Calculated properties

HfNbPtS6 (space group P3m1) | PBEsol+DMFT | maximum long-time d-shell magnetic moment in the paramagnetic phase 0.225 Bohr magnetons | max. d-shell μ_inst 1.683 Bohr magnetons | quasiparticle mass renormalisation 1.163
BaO6RuTi (space group P312) | PBEsol+DMFT | maximum long-time d-shell magnetic moment in the paramagnetic phase 1.473 Bohr magnetons | max. d-shell μ_inst 2.117 Bohr magnetons
MnFePtCo (space group Imm2), -1.2% uniaxial strain along [100] | PBEsol+DMFT | maximum long-time d-shell magnetic moment in the paramagnetic phase 2.646 Bohr magnetons | max. d-shell μ_inst 3.108 Bohr magnetons
VSn4 (space group I-42m), +1% uniaxial strain along [100] | PBEsol+DMFT | maximum long-time d-shell magnetic moment in the paramagnetic phase 0.900 Bohr magnetons | max. d-shell μ_inst 2.132 Bohr magnetons | quasiparticle mass renormalisation 1.639
FeAl (space group Pnma) | PBEsol+DMFT | maximum long-time d-shell magnetic moment in the paramagnetic phase 1.178 Bohr magnetons | max. d-shell μ_inst 2.018 Bohr magnetons | quasiparticle mass renormalisation 2.648
Mn2Fe2CoNi3 (space group Fmmm) | PBEsol+DMFT (remark: doubtful: the cells may differ in a second way, such as a distortion that only some of them made, so their differences needn't come from the stated change) | maximum long-time d-shell magnetic moment in the paramagnetic phase 2.539 Bohr magnetons | max. d-shell μ_inst 3.028 Bohr magnetons
B11 AgTi (space group P4/nmm) | PBEsol+DMFT | maximum long-time d-shell magnetic moment in the paramagnetic phase 0.094 Bohr magnetons | max. d-shell μ_inst 1.674 Bohr magnetons | quasiparticle mass renormalisation 1.131
Co2O (space group P-31m) | PBEsol+DMFT | maximum long-time d-shell magnetic moment in the paramagnetic phase 1.843 Bohr magnetons | max. d-shell μ_inst 2.090 Bohr magnetons | quasiparticle mass renormalisation 6.032
IrCuO4 (space group Cmmm) | PBEsol+DMFT | maximum long-time d-shell magnetic moment in the paramagnetic phase 0.008 Bohr magnetons | max. d-shell μ_inst 0.360 Bohr magnetons | quasiparticle mass renormalisation 1.001
Cr4IrCoSi2 (space group P-4m2) | PBEsol+DMFT | maximum long-time d-shell magnetic moment in the paramagnetic phase 1.267 Bohr magnetons | max. d-shell μ_inst 2.319 Bohr magnetons | quasiparticle mass renormalisation 2.143
Mn2NiPdPt2Ru2 (space group C2/m), using the Fe2Pt2PdMn2Ni cell parameters | PBEsol+DMFT | maximum long-time d-shell magnetic moment in the paramagnetic phase 3.565 Bohr magnetons | max. d-shell μ_inst 3.739 Bohr magnetons
LiNbO2 (space group P63/mmc) | PBEsol+DMFT | maximum long-time d-shell magnetic moment in the paramagnetic phase 0.000 Bohr magnetons | max. d-shell μ_inst 1.510 Bohr magnetons